Computed values

With GGA-PBEsol, we obtain for the band of the N-H stretch of weakly hydrogen-bonded NH2 bonded to Hf and Si (one mode per cell) at the reacting site after the step N-H* + HfCl4 → N-HfCl3* + HCl on SiO2(101) (α-cristobalite, 4.9 NH2/nm²) (slab model with a cell area of 1.6 nm²) (remark: not checked against measurements; one of several forms of this termination; the product may have lower forms) an IIR per cell (E ⊥ surface) of 0.2 km/mol.